the aqueous cleavage of the Si-Si bond of Si(SiH3)(OH)2-SiH3 (a cluster model of silicon) by water, 1 further explicit water, in pure water, associative path / LC-ωPBE-D3(BJ)/SMD//B3LYP-D4 (remark: this method missed its lab check) / Gibbs energy barrier at 25 °C (largest rise from the reactants or any minimum reached first): 125.6 kJ/mol / log10 of the Eyring rate per bond in s⁻¹ (25 °C, in pure water): -9.2
bixbyite Y2O3, Al substituting for Y, charge state +2, C2 symmetry / r2SCAN meta-GGA / mean distance from Al to 4 O neighbours (for the defect's Al): 1.838 Å / net spin moment: 2 μB
m-HfO2 (-111) slab in vacuum (P21/c, 6 cation layers), bare, doped with 2 N for O and 1 O vacancy per 44 Å² cell, dopants in the second cation layer / PBEsol on r2SCAN+rVV10 geometries (remark: the same calculation in r2SCAN+rVV10 missed its lab check; includes a move of the O vacancy to the surface) / segregation energy from the film's middle (negative if favorable): -0.415 eV per N
carbon dangling bond (three silicon neighbors) with added hydrogen near the interface between SiO2 and the polar faces of 4H-SiC (model 2), 0.9 Å into the 4H-SiC from its (000-1) carbon-face interface with SiO2 (interface 2) / HISS (remark: one site in one model; a lower structure may be missing; the same calculation in HSE06 missed its lab check) / binding energy (positive if bound) relative to a free H atom (charge 0 before and after): 4.54 eV / binding energy (positive if bound) relative to a free H atom (Fermi level at the VBM of 4H-SiC): 4.54 eV / binding energy (positive if bound) relative to a free H atom (Fermi level at mid-gap of 4H-SiC): 4.54 eV / binding energy (positive if bound) relative to a free H atom (Fermi level at the CBM of 4H-SiC): 3.07 eV
TaSi2 [P6_222], Fe diffusing by the vacancy mechanism, Ta-site substitutional–vacancy pair, vacancy also on the Ta site / PBEsol on r2SCAN geometries / magnetic moment of Fe (in the lowest state): 0 μB
PtSi [Pnma], decohesion between adjacent (001) planes, MnP prototype, lattice parameters b < a < c, cut across a 0.98 Å interplanar gap, each side ending in Si / PBEsol on rescaled r2SCAN geometries (remark: not checked against measurements; in r2SCAN the structure is unstable, or nearly so, even before it's strained) / relaxed work of separation (both faces together, in the 1×1 cell): 3.42 J/m² / rigid work of separation (both faces together, unrelaxed): 3.80 J/m² / peak traction (in rigid separation, estimated at r2SCAN's peak opening): 27.3 GPa
bare Ge(100), with buckled dimers (p(2×2)), N atom (in C6H18HfN3; bonded to 2 C and Hf) of the adsorbed product of the step Hf(NMe2)3* → Hf(NMe2)2* + NMe2* (earlier: Hf(NMe2)4 dissociates at its bond to NMe2), coverage 0.78 per nm² / HSE06 ΔSCF on r2SCAN+rVV10 geometries (remark: its lab check passed, but had no case like this; the product may have lower forms; less sure, as electrons probably drifted into a level that the hole pulls down) / core-level N 1s binding energy (from the vacuum level of the adsorbate-free surface, calibrated to one measured line): 403.49 eV
amorphous SiO2 with 4.1 OH per nm², etch step (*O)SiF3 + HF(g) + MeOH(g) → *OH + CH3OH(g) + SiF4(g) (HF breaking the last Si-O back bond, with MeOH as the proton's relay; once the site has reacted with 2 HF), at the Si that starts bonded to F at 1.56, F at 1.57, F at 1.57 and O at 1.60 Å, whose 1.60 Å bond breaks, 1.45 nm² cell / HSE06-D3(BJ)//r2SCAN+rVV10 with a ωB97M-V cluster correction (remark: r2SCAN+rVV10 missed its lab check on barriers; a better way to the gas may need less; a higher saddle may lie on the way; a lower path may exist; one patch of a glass that a learned potential made; one site of one small amorphous model; the saddle covers only a later part of the step; the surface is metastable, as it has a lower form) / overall barrier (largest rise from any state to a later one, desorption included): 1.46 eV
reaction SiH3CH3* → SiH2CH3* + H* on Si-terminated MnP-type RhSi(011) (axes b < a < c) precovered with 10.1 F per nm², periodic surface cell of 1.58 square nanometres / RPBE//rev-vdW-DF2 (remark: the surface itself rearranges; the layer rearranges into a lower form than its reference; the layer has a lower arrangement that the search missed; counts from the reactant's rearranged layer; may include a further rebuilding of the surface; the barrier may be too low, as DFT didn't follow the whole path; the reactant is unbound in this method, so this means little) / activation barrier from the adsorbed reactant: 0.31 eV
GaN with SiO2 films on its polar faces, added Si atom (bonded to 3 N at 1.69 to 1.72 Å; 1.3 Å into the GaN from the interface at the Ga face (0001) of GaN) at a Ga dangling bond (backed by three N) with Si in place of the Ga (charge +2; 1.3 Å into the GaN from the interface at the Ga face (0001) of GaN) in a stack / r2SCAN ΔSCF on HSE06 geometries (remark: atoms' shifts narrowly missed their lab check; one small model of the interface; the frozen core made Si's shifts 12% too large in test molecules; includes this model's interface dipole) / core-level Si 2p binding-energy shift (relative to the mean line inside the amorphous SiO2 without the defect): 0.67 eV
CH3C(CH2)OH adsorbed on RuAl(110) exposing both Al and Ru atoms / detailed balance with unit sticking on r2SCAN+rVV10//rev-vdW-DF2 (remark: the same calculation in rev-vdW-DF2 missed its lab check on binding energies; the slab's lower magnetic state isn't used) / log10 of the desorption rate constant in s⁻¹ (200 °C): 1.4 / log10 of the desorption rate constant in s⁻¹ (300 °C): 4.3 / log10 of the desorption rate constant in s⁻¹ (400 °C): 6.3
amorphous Al2O3 surface at a coverage of 7.2 OH per nm², surface Al atom (bonded to 5 O, and to N of the adsorbate; 1.9 Å below the adsorbate-free surface's top heavy atom) beside intact adsorbed (3-aminopropyl)triethoxysilane, θ = 0.45 nm⁻² / r2SCAN ΔSCF on r2SCAN+rVV10 geometries (remark: its lab check passed, but had no case like this; one small patch, and a learned potential made the glass; the surface is metastable, as it has a lower form; its calibration, in a metal, may not carry over) / core-level Al 2p3/2 binding energy (from the vacuum level of the adsorbate-free surface, calibrated to one measured line): 79.59 eV
amorphous InZnO_x (In/Zn = 5/1), mean spectrum of 8 random O atoms, sample 3, generated by quenching, no defect introduced, smeared by 1 eV, energy axis anchored to the peak position measured for ZnO / r2SCAN with a full core hole (remark: not checked against measurements; a learned potential made the glass) / peak cross-section of the O K-edge absorption (1st of 2 peaks): 0.92 Mb / peak cross-section of the O K-edge absorption (2nd of 2 peaks): 0.71 Mb
bixbyite In2O3, Mn substituting for In, In sublattice position coordinated by 6 O atoms, mean separation 2.18 Å, total spin magnetization 3 μB (charge state +1), 4 μB (charge state 0), metastable state of the 0 defect / r2SCAN meta-GGA (remark: one charge would lose its carrier to a band; this method missed its lab check) / transition level above valence band (+1/0): 1.81 eV / transition level below conduction band (+1/0): -0.14 eV
InGaZnO4 (R3m) with Ta on 6.25% of the Zn sites (7.7×10²⁰ cm⁻³), crystal with Ga and Zn in separate layers, periodic array of neutral dopants, at the undoped r2SCAN lattice, site symmetry m, no spin-orbit coupling / TASK on r2SCAN geometries (remark: not checked against measurements) / shift of the valence band edge on doping (aligned at the host's cores): -0.073 eV / spectral weight kept by the valence band edge: 76 % / share of the valence band edge on Ta: 0.1 % / shift of the conduction band edge on doping (aligned at the host's cores): -0.144 eV / spectral weight kept by the conduction band edge: 98 % / share of the conduction band edge on Ta: 0.5 %
one H atom on free-standing monolayer 1H-MoS2 with two S vacancies, one in each face and as close as they can be, TS geometry for crossing the membrane / r2SCAN+rVV10 / net spin moment: 1 μB
GaP, Ga vacancy, total magnetic moment 3 μB for q = 0 and 2 μB for q = -1 / HSE06 + one-dimensional multiphonon theory (remark: the spin is unsure; from an extrapolated curve; other routes probably dominate; such values missed their lab check badly, and real capture can be far faster) / direct multiphonon capture cross-section at 300 K (hole capture at charge -1): 1e-14 cm² / direct multiphonon capture cross-section at 150 K (hole capture at charge -1): 3.3e-15 cm² / direct multiphonon capture cross-section at 450 K (hole capture at charge -1): 1.9e-14 cm² / direct multiphonon capture coefficient at 300 K (hole capture at charge -1): 1.5e-07 cm³/s / activation energy of the capture cross-section near 300 K (hole capture at charge -1): 0.04 eV
amorphous InZnO_x (In/Zn = 1/5), O atom (bonded to 1 In and 3 Zn; 2.67 Å from the defect) at an O vacancy holding one H (charge -1; as H on metal; the missing O was bonded to 1 In and 3 Zn; nearest metals Zn at 1.7 Å, Zn at 1.9 Å, In at 2.1 Å, Zn at 2.6 Å and Zn at 2.9 Å) / LAK on r2SCAN geometries (remark: such values missed their lab check; a learned potential made the glass; it may ionize in a larger cell; metals trap two of the electrons, and in HSE06 such forms are almost never as stable as charge +1) / quadrupole coupling C_Q of ¹⁷O: -2.94 MHz
*Hf(CH3)2 + *H → *Hf(CH3) + *CH4 over Si-terminated HfSi(210) (cell axes b < c < a) / harmonic transition-state theory on rev-vdW-DF2 (remark: this method missed its lab check on barriers; the saddle is only one stage's, and another may be higher; a lower minimum lies just before the saddle; DFT didn't follow the whole path) / log10 of the forward rate constant in s⁻¹ (200 °C, per site at unit coverages): 2.5 / log10 of the forward rate constant in s⁻¹ (300 °C, per site at unit coverages): 4.4 / log10 of the forward rate constant in s⁻¹ (400 °C, per site at unit coverages): 5.7
N segregant at the coincidence interface between Ir(111) and β-Si3N4(0001), interfacial solute density of one atom per 1.60 nm², 25:3 surface cells in coincidence at 30°, Si3N4 side strained by 3.2% and 3.2% / RPBE (remark: the same calculation in r2SCAN missed its lab check; an idealized interface, with no sites tried inside the Si3N4; may include a gain of the host's own; the fracture surfaces are metastable; includes a transfer of charge that parted faces wouldn't have) / Rice-Wang change in the work of separation per solute atom (negative if embrittling) (solute on the Si3N4 fracture surface): 0.74 eV
AlN, H–Mg defect pair (H(i)–Mg(Al)), charge -1, spin 1/2, about Cs symmetry, nucleus: Al with 4 N at 1.87 to 1.90 Å, 4.0 Å from the atom with the most spin / DD-PBE0 on HSE06 geometries (remark: this charge is never the stable one; the isotropic part lacks core polarization) / isotropic ²⁷Al hyperfine coupling a: 26.8 MHz / axial ²⁷Al hyperfine coupling b (A∥ = a + 2b): 2.31 MHz
Mo(NH3)P* → MoP* + NH3* on the Mo/N-terminated β-Mo2N(001) surface / rev-vdW-DF2 (remark: this method missed its lab check) / activation barrier from the adsorbed reactant: 0.86 eV
antiferrodistortive SrTiO3, Rh substituting for Ti, total magnetic moment 1 μB for q = 0 and 0 μB for q = -1 / HSE06 hybrid DFT (remark: depends on the cell's size; may include a distortion of the host itself; such values missed their lab check) / emission width at 0 K (electron capture at charge 0): 0.55 eV
W on Hf's site near the interface of monoclinic HfO2(001) on amorphous SiO2, m-HfO2, 1.1 Å from interface 2, 7×O coordination / HSE06 hybrid DFT (remark: one site in one model; a metastable level; includes a wider rearrangement of the stack; this method missed its lab check) / transition level above valence band of monoclinic HfO2 (0/-2): 5.26 eV
baddeleyite (ZrO2), Nb–La defect pair (Nb(Zr)–La(Zr)), charge +1, spin 1/2, about C1 symmetry, nucleus: Zr with 7 O at 2.03 to 2.51 Å, 2.51 Å from the atom with the most spin / HSE06 hybrid DFT (remark: a lower, rearranged state exists) / quadrupole coupling eQVzz/h of ⁹¹Zr: 28.3 MHz / field-gradient asymmetry η: 0.69 / net spin on the atom (in its Voronoi cell): -0.016 electrons / net s spin on the atom (in its PAW sphere): -0.003 electrons / net p spin on the atom (in its PAW sphere): -0.001 electrons / net d spin on the atom (in its PAW sphere): -0.011 electrons
amorphous GaZnO_x (Ga/Zn = 1/1), O atom (of a hydroxyl; neighbours Zn at 1.91 Å (which has 4 O), Zn at 1.99 Å (4 O), Ga at 2.35 Å (5 O); H at 0.993 Å; 0.99 Å from the defect) at interstitial H (charge +1; as a hydroxyl; nearest metals Zn at 2.2 Å, Zn at 2.5 Å, Ga at 2.7 Å, Zn at 2.7 Å and Ga at 2.8 Å) / LAK on r2SCAN geometries (remark: such values missed their lab check; a learned potential made the glass; includes a lasting rearrangement of the glass; the sign means little, as η is near 1) / quadrupole coupling C_Q of ¹⁷O: -4.61 MHz / field-gradient asymmetry η: 0.76
a bilayer of PtSSe (Se-Pt-S from the bottom) on HfS2 midway between AbC AcB and AbC BaC stacking, sites lettered from the bottom, anions in capitals, strained to a common lattice / rev-vdW-DF2 (remark: not checked against measurements; sensitive to the choice of valence shells) / energy relative to AbC AcB stacking: 21.61 meV per unit cell / interlayer spacing between the facing atomic planes: 3.162 Å
RhAl [Pm-3m], Mg diffusing by the vacancy mechanism, at an Al lattice site with a paired Al vacancy, rich limits bounded by the pure elements or by spontaneously forming vacancies, no competing compounds included / r2SCAN meta-GGA (remark: this method missed its lab check; diffusion in real samples may be far faster) / activation energy of diffusion with equilibrium vacancies (Rh-rich): 2.29 eV / activation energy of diffusion with equilibrium vacancies (Al-rich): 4.07 eV
amorphous InZnO_x (In/Zn = 2/1), O atom (bonded to 3 In and 1 Zn; 3.19 Å from the defect) at an O vacancy (charge +2; the missing O was bonded to 2 In and 2 Zn; nearest metals Zn at 2.0 Å, In at 2.2 Å, Zn at 2.3 Å, In at 2.4 Å and In at 3.6 Å) / HSE06 on r2SCAN geometries (remark: such values missed their lab check; a learned potential made the glass; includes a lasting rearrangement of the glass) / quadrupole coupling C_Q of ¹⁷O: 3.75 MHz
an O vacancy with added F near the interface of amorphous HfO2 on amorphous Al2O3, 0.1 Å into the amorphous Al2O3 from interface 1 / HISS (remark: one site in one model; the defect moves or rebonds away from this site; a lower structure may be missing; includes a wider rearrangement of the stack; not checked against measurements) / binding energy (positive if bound) relative to a free F atom (Fermi level at the VBM of amorphous HfO2): 0.84 eV / binding energy (positive if bound) relative to a free F atom (Fermi level at mid-gap of amorphous HfO2): 4.02 eV
fourth intermediate in the aqueous cleavage of the Si-N bond of Si(NH2)2F-N(SiH3)2 (a cluster model of silicon nitride) by H2PO4⁻, 3 further explicit waters, etchant at 1 mol/L, associative path; at this point: adduct / B3LYP-D4/C-PCM / Si-N distance (bond to the leaving group): 1.982 Å
NiSi [Pnma], interstitial C atom, in 1 bar CH4 + 1 bar H2, provided no compound precipitates / RPBE on rescaled r2SCAN geometries (remark: not checked against measurements) / log10 of the solubility in C atoms per host atom (100 °C): -49.6 / log10 of the solubility in C atoms per host atom (400 °C): -25.2 / log10 of the solubility in C atoms per host atom (800 °C): -13.6